First-principles data

| Formula | Symmetry | Functional | Highest Gamma-point phonon wavenumber of the calculated cell [cm⁻¹] |
|---|---|---|---|
| P2S | C2/m | r2SCAN+D3(BJ) | 534.9 |